Calculated properties

DFT-r2SCAN run on Ir4 Re1 (space group I4/m) finished: G-modulus = 235 GPa, E = 584 GPa